Calculated properties

SevenNet-l3i5 (machine-learned potential) gives a sheet of TaWS4 (remark: doubtful: the cell and its end members may not have kept one structure) an enthalpy of mixing from the two-dimensional end members TaS2 and WS2 of the same structure type of 16.30 meV atom⁻¹. DFT-PBEsol gives an isolated sheet of TaW3S8 (remark: doubtful: it includes the strain energy of another functional's geometry) an enthalpy of mixing from the two-dimensional end members TaS2 and WS2 of the same structure type of 12.04 meV atom⁻¹.